Simulation summary

With r2SCAN meta-GGA, we obtain for tetragonal FeRhAl2 (110) (space group P4/mmm, tetragonal) (4.1 Å film) a surface energy of 1.77 J/m².

Calculations on cubic TaRu2In (110) (space group Fm-3m, cubic) (6.7 Å film) with DFT (PBEsol) yield a surface energy of 2.35 J/m².

With HSE06 hybrid DFT, we obtain for rhombohedral Sc2ZrN2 (11-20) (space group R-3m, rhombohedral) (8.0 Å film) (remark: doubtful: it includes the strain energy of another functional's geometry) a surface energy of 2.12 J/m².

With DFT-LDA, we obtain for orthorhombic CaY2Se4 (110) (space group Imma, orthorhombic) (8.7 Å film) (remark: doubtful: it includes the strain energy of another functional's geometry) a surface energy of 0.56 J/m².

Calculations on orthorhombic SrMgSn (001) (space group Pnma, orthorhombic) (8.7 Å film) with DFT (PBEsol) yield a surface energy of 0.75 J/m².

Calculations on tetragonal Cd2SnSiP4 (100) (space group I-4, tetragonal) (14.4 Å film) with DFT-LDA (remark: doubtful: it includes the strain energy of another functional's geometry) yield a surface energy of 0.95 J/m².

Calculations on hexagonal Nb2Mn3Al (10-10) (space group P63/mmc, hexagonal) (8.3 Å film) with SevenNet-0 (machine-learned potential) yield a surface energy of 2.34 J/m².

Calculations on cubic PtSbTe (001) (space group P213, cubic) (9.8 Å film) with r2SCAN meta-GGA yield a surface energy of 0.40 J/m².

With PET-MAD-S 1.6 (machine-learned potential), we obtain for tetragonal Fr2TaOCl5 (100) (space group I4mm, tetragonal) (7.1 Å film) a surface energy of 0.16 J/m².

With SevenNet-l3i5 (machine-learned potential), we obtain for tetragonal Y5Ir4Ni (110) (space group P4/mmm, tetragonal) (9.4 Å film) a surface energy of 0.85 J/m².

Calculations on the (100) surface of Ir3Co (space group Imm2) (4.0 Å film) with HSE06 hybrid DFT (remark: doubtful: it includes the strain energy of another functional's geometry) yield a surface energy of 2.92 J/m².

Calculations on orthorhombic Sc6FeZn5 (001) (space group Immm, orthorhombic) (13.7 Å film) with MACE-MPA-0 (machine-learned potential) yield a surface energy of 1.20 J/m².

Calculations on tetragonal VWRu (100) (space group P4/nmm, tetragonal) (7.6 Å film) with PET-OMat-S (machine-learned potential) yield a surface energy of 2.99 J/m².

Calculations on tetragonal RuNiCuAl2 (110) (space group I4mm, tetragonal) (6.3 Å film) with PET-OMat-S (machine-learned potential) yield a surface energy of 1.78 J/m².

Calculations on the (11-20) surface of In3Ga2P2Sb3 (space group R3m) (6.5 Å film) with r2SCAN+D4 yield a surface energy of 0.57 J/m².

With HSE06 hybrid DFT, we obtain for orthorhombic Pt3Cu2In (010) (space group Cmmm, orthorhombic) (12.1 Å film) (remark: doubtful: it includes the strain energy of another functional's geometry) a surface energy of 1.42 J/m².